DFT results

Compound & Symmetry & Theory & Result & expt. \\
\hline
Li3AlF6 & Pna21 & r²SCAN & electronic permittivity 1.93; ionic permittivity 5.27; refractive index 1.39; birefringence 0.009; reflectance below the gap 0.027; electronic polarisability 5.30 Å³ per formula unit & refractive index = 1.3714 \\
NiTaO$_{4}$ & P2/c & HSE06 & electronic permittivity 6.71; refractive index 2.59; birefringence 0.435; reflectance below the gap 0.196; electronic polarisability 9.75 Å³ per formula unit & - \\
baghdadite (Ca$_{3}$ZrSi$_{2}$O$_{9}$) & - & r²SCAN & electronic permittivity 3.12; ionic permittivity 8.44; refractive index 1.77; birefringence 0.027; reflectance below the gap 0.077; electronic polarisability 19.3 Å³ per formula unit & refractive index = 1.652 (baghdadite, single crystal, at 589 nm, least principal value, natural, about 11% Ti on Zr site) \\
AgAuAl$_{2}$O$_{4}$ & P$\bar{6}$m2 & r²SCAN & electronic permittivity 6.47; ionic permittivity 4.46; refractive index 2.54; birefringence 0.385; reflectance below the gap 0.190; electronic polarisability 13.7 Å³ per formula unit & - \\